First-principles data

When a Pb atom occupying a Sn lattice site (site 2 of 3) in Sn3Ge3Se5Te (space group P3m1, No. 156) (1 in 9) is calculated with r2SCAN, the a is 4.111 angstrom, the lattice parameter c is 22.03 angstrom, the doped-site bond distance d_avg, averaged over the 6 nearest neighbours is 3.183 angstrom and the ΔV_atom/V_atom is 0.523 %. When a Sn atom occupying an Al lattice site in AlNaRb2H6 (space group Fm-3m, No. 225) (1 in 4) is calculated with r2SCAN, the a is 8.418 angstrom, the doped-site bond distance d_avg, averaged over the 6 nearest neighbours is 1.956 angstrom and the ΔV_atom/V_atom is 5.329 %. When Pt substituting for Mn in MgMn2O4 (space group Fddd) (1 in 8) is calculated with r2SCAN, the a is 8.095 angstrom, the b-axis length is 8.156 angstrom, the lattice parameter c is 9.365 angstrom, the doped-site bond distance d_avg, averaged over the 4 nearest neighbours is 2.041 angstrom and the ΔV_atom/V_atom is 1.727 %. We ran r2SCAN on a Zn atom occupying an Al lattice site (site 1 of 7) in Al4Mo (space group Cm, No. 8) (1 in 24) and found that its a is 5.247 angstrom, its b-axis length is 17.68 angstrom, its lattice parameter c is 5.185 angstrom, its doped-site bond distance d_avg, averaged over the 13 nearest neighbours is 2.895 angstrom and its ΔV_atom/V_atom is -0.048 %. When La2TaNbO8 (space group P2) is calculated with r2SCAN, the a is 5.311 angstrom, the b-axis length is 5.711 angstrom, the lattice parameter c is 5.487 angstrom and the β angle of the conventional unit cell is 96.30 degrees. We ran r2SCAN on Ni7Ru (space group Fm-3m, No. 225) and found that its a is 7.084 angstrom. We ran r2SCAN on C substituting for N (site 4 of 8) in Y3Sc5N8 (space group Cm) (1 in 16) and found that its a is 21.63 angstrom, its b-axis length is 3.300 angstrom, its lattice parameter c is 5.717 angstrom, its doped-site bond distance d_avg, averaged over the 6 nearest neighbours is 2.344 angstrom and its ΔV_atom/V_atom is 0.776 %. Experimentally, ZrPdSn (AgAsMg type, F-43m) has a density of 8.32 g/cm³ (powder, X-ray density). When ZrPdSn (space group P63/mmc) is calculated with r2SCAN, the a is 4.665 angstrom, the lattice parameter c is 6.144 angstrom, the density is 9.073 g/cm³, the average nearest-neighbor distance is 2.820 angstrom and the minimum nearest-neighbour distance is 2.694 angstrom. When a Se atom occupying an O lattice site (site 1 of 4) in Sr2GeO4 (space group P21/c, No. 14) (1 in 16) is calculated with HSE06, the a is 6.083 angstrom, the b-axis length is 7.364 angstrom, the lattice parameter c is 11.63 angstrom, the average distance from the dopant atom to the nearest neighboring atom is 2.272 angstrom and the ΔV_atom/V_atom is 6.647 %. When GaCu4Y (space group Cmmm, No. 65) is calculated with r2SCAN, the a is 5.046 angstrom, the b-axis length is 8.689 angstrom and the lattice parameter c is 4.101 angstrom. We ran PBEsol on a Pd atom occupying an Ag lattice site (site 3 of 4) in Ag2Co3 (space group P3m1, No. 156) (25% Pd) and found that its a is 2.636 angstrom, its lattice parameter c is 21.32 angstrom, its doped-site bond distance d_avg, averaged over the 12 nearest neighbours is 2.679 angstrom and its ΔV_atom/V_atom is -1.647 %. We ran r2SCAN on BiSn2In9 (space group P4/mmm, No. 123) and found that its a is 4.904 angstrom and its lattice parameter c is 13.55 angstrom.